Calculated properties

Q: What does r2SCAN meta-GGA give for SrGa2Si2O8 (P21/c)?
A: The net magnetization is 0.00 μB/atom.

Q: What does r2SCAN+rVV10 give for Sc4MgAs4Te (P4/nmm)?
A: The net magnetization is 0.00 μB/atom.

Q: What does r2SCAN meta-GGA give for TiTe4 (P4/mcc)?
A: The cell volume per atom is 30.2 Å³/atom.

Task: estimate the r2SCAN+U result for GaMoO3 (C2/m).
Answer: net magnetization 0.00 μB/atom

Q: What does r2SCAN meta-GGA give for the (221) L12 YPd3 surface (Pm-3m)?
A: The work function Φ is 3.89 eV.

Task: estimate the DFT-LDA result for the (101) LaThNiN surface (Cmcm) (no spin).
Answer: surface energy γ 1.21 J/m2

Task: estimate the r2SCAN+rVV10 result for Y3SbSe3 (I4132).
Answer: rigidity modulus 31 GPa and Young's modulus E 78 GPa

Task: estimate the r2SCAN meta-GGA result for W2FeGe6 (Immm).
Answer: cell volume per atom 14.8 Å³/atom

Task: estimate the r2SCAN meta-GGA result for TaNbIr (Cmmm).
Answer: rigidity modulus 122 GPa and Young's modulus E 316 GPa

Task: estimate the r2SCAN meta-GGA result for the (102) SnGe15Si8 surface (P-42m) (remark: may be polar).
Answer: surface energy γ 1.27 J/m2

Q: What does r2SCAN+rVV10 give for the (001) In5Ge4Se14 surface (C2/m)?
A: The surface energy γ is 0.15 J/m2.

Q: What does r2SCAN meta-GGA give for Na3AuO2 (P42/mnm)?
A: The formation energy per atom is -1.20 eV per atom.